Calculated properties

Q: What does r2SCAN give for the (001) surface plane of Sr2Pt4Al3Sn (space group P-4m2, #115) (outermost layer Al, subsurface 2 Pt and, on the other side, outermost layer Sr, subsurface Pt)?
A: The mean surface energy is 1.12 J/m² and the mean tensile surface stress averaged over directions is 0.3 N/m.

Q: What does r2SCAN+rVV10 with HSE06 band edges give for an arsenic atom occupying a phosphorus lattice site in BaP3 (space group C2/m, #12) (Wyckoff site 8j, x = 0.08, y = 0.27, z = 0.71, optimal growth conditions for forming the defect)?
A: The formation energy with Fermi level at valence band top (charge +2) is 0.74 eV, the formation energy with Fermi level at valence band top (charge +1) is 0.32 eV and the formation energy with Fermi level at valence band top (charge 0) is 0.09 eV.

Q: What does r2SCAN give for a neutral lanthanum vacancy defect in La3Rh7Zn2 (space group R-3m, #166) (6c site (0, 0, 0.14), under La-rich conditions)?
A: The unrelaxed formation energy is 4.13 eV and the change of net moment is 0.0 μB.

Task: estimate the r2SCAN with HSE06 band edges result for Ca vacancy in K2Ca6Si4O15 (space group P2/c) (site 2e at 0 0.7 0.25, in the growth that favours it most) (remark: further charges may be stable).
Answer: formation energy with Fermi level at valence band top (charge +1) 4.65 eV, formation energy with Fermi level at valence band top (charge 0) 4.35 eV, formation energy with Fermi level at valence band top (charge -1) 4.43 eV and formation energy with Fermi level at valence band top (charge -2) 6.32 eV

Q: What does r2SCAN with HSE06 band edges give for interstitial Sr in Ruddlesden-Popper Sr2TiO4 (space group I4/mmm) (remark: further charges may be stable)?
A: The transition level above valence band (+2/+1) is 3.50 eV, the transition level below conduction band (+2/+1) is 0.02 eV, the transition level above valence band (+1/0) is 3.52 eV and the transition level below conduction band (+1/0) is 0.00 eV.

Task: estimate the HSE06 result for the (221) surface plane of Ba3Sc(CO3)F7 (space group Cmcm, #63) (outermost layer F, subsurface O, from the bulk band edges).
Answer: electron affinity 0.64 eV

Q: What does DD-RSH-CAM give for an iodine atom occupying a tellurium lattice site in TiGeTe6 (space group C2/m, #12) (4i position, fractional coordinates 0.35, 0, 0.98)?
A: The transition level above valence band (+1/0) is 0.52 eV and the transition level below conduction band (+1/0) is 0.00 eV.

Task: estimate the r2SCAN result for Ge on Si's site next to S on Si's site in diamond cubic Si (space group Fd-3m).
Answer: lowest energy found relative to the nearest pair (charge +2, 3.85 Å apart) 0.08 eV, lowest energy found relative to the nearest pair (charge +2, 4.52 Å apart) 0.09 eV and lowest energy found relative to the nearest pair (charge +2, 5.45 Å apart) 0.08 eV